| Crystal | Symmetry | Case | Theory | Remark | Result | observed |
|---|---|---|---|---|---|---|
| rutile SnO2 | P42/mnm | Au on Sn's site, in its lowest form at each charge | DD-r2SCAN | not checked against measurements | transition level above valence band (+1/0) 2.41 eV; pressure coefficient of the transition level's height above the valence band (+1/0) 20 meV/GPa; pressure coefficient of the transition level's depth below the conduction band (+1/0) 34 meV/GPa | - |
| monoclinic zirconia | - | nitrogen atom occupying an oxygen lattice site, 3-fold Zr-coordinated O site, mean distance 2.09 Å, total magnetic moment 1 μB for q = +4 and 0 μB for q = +3, metastable configuration for q = +4 | r2SCAN meta-GGA | it has rearranged away from the named sites; one charge is never the lowest (negative U); the spin is unsure; this method missed its lab check | transition level above valence band (+4/+3) 0.70 eV; transition level below conduction band (+4/+3) 3.45 eV | - |
| InAlP2 | P-4m2 | W on Al's site | r2SCAN with HSE06 band edges | spin-orbit coupling matters here, and is left out; less sure for a partly filled d or f shell | transition level above valence band (+1/0) 1.33 eV; transition level below conduction band (+1/0) 0.94 eV; transition level above valence band (0/-1) 1.81 eV; transition level below conduction band (0/-1) 0.46 eV | - |
| zinc telluride (ZnTe) | #216 | titanium atom occupying a zinc lattice site, minimum-energy configuration at every charge state | HSE06 hybrid DFT | not checked against measurements | transition level above valence band (+1/0) 0.65 eV; pressure coefficient of the transition level's height above the valence band (+1/0) -9 meV/GPa; pressure coefficient of the transition level's depth below the conduction band (+1/0) 118 meV/GPa | - |
| InAl3P4 | P-43m | Se on P's site, an ordered alloy | r2SCAN with HSE06 band edges + a hydrogenic model with r2SCAN's band mass | the host's gap may be too narrow; this method missed its lab check | transition level above valence band (+1/0) 2.32 eV; transition level below conduction band (+1/0) 0.08 eV | - |
| wurtzite zinc oxide | #186 | chromium atom occupying a zinc lattice site, net magnetization 2 μB (q = +2), 3 μB (q = +1) | HISS | this method missed its lab check | transition level above valence band (+2/+1) 1.56 eV; transition level below conduction band (+2/+1) 1.90 eV | - |
| beta-Ga2O3 | C2/m | Ca on Ga's site next to interstitial Li, in its lowest form at each charge | HSEsol | not checked against measurements | transition level above valence band (+1/0) 0.45 eV; pressure coefficient of the transition level's height above the valence band (+1/0) 10 meV/GPa; pressure coefficient of the transition level's depth below the conduction band (+1/0) 35 meV/GPa | - |
| interstitial O in amorphous InGaZnO4 | - | at a site where it rests at charge 0 as a peroxide ion, with O bonded to Ga at 1.88 Å, Zn at 2.07 Å, and O bonded to Zn at 2.00 Å, Zn at 2.22 Å | r2SCAN meta-GGA | a learned potential made the glass; not checked against measurements, and a related check on crystals missed; one site in one model; includes a lasting rearrangement of the glass | transition level above valence band (0/-2) 0.43 eV | - |
| cubic boron nitride | - | nitrogen vacancy next to a magnesium atom occupying a boron lattice site, minimum-energy configuration at every charge state | HSE06 hybrid DFT | not checked against measurements | transition level above valence band (0/-1) 4.62 eV; pressure coefficient of the transition level's height above the valence band (0/-1) 2 meV/GPa; pressure coefficient of the transition level's depth below the conduction band (0/-1) 1 meV/GPa | - |
| ordered Ge0.25Si0.75 | #115 | cerium atom occupying a germanium lattice site, atomically ordered alloy | r2SCAN with HSE06 band edges | less sure for a partly filled d or f shell; a charge may not be stable; this method missed its lab check | transition level above valence band (+1/0) 0.47 eV; transition level below conduction band (+1/0) 0.45 eV; transition level above valence band (0/-1) 0.55 eV; transition level below conduction band (0/-1) 0.37 eV | - |
| Mg3CdTe4 | P-43m | Sb on Te's site, an ordered alloy | DD-RSH-CAM | spin-orbit coupling matters here, and is left out; a charge may not be stable; this method missed its lab check | transition level above valence band (+3/+2) 0.41 eV; transition level below conduction band (+3/+2) 2.95 eV; transition level above valence band (+2/+1) 0.46 eV; transition level below conduction band (+2/+1) 2.89 eV | - |
| cubic zinc sulfide | - | silver atom occupying a zinc lattice site | r2SCAN with HSE06 band edges + a polaron self-interaction correction | less sure for a partly filled d or f shell; may be too deep; the host's gap may be too narrow; this method missed its lab check | transition level above valence band (0/-1) 0.98 eV; transition level below conduction band (0/-1) 2.39 eV | ZnS (phase not stated): defect level above the valence band = 720 meV (for Ag, acceptor) |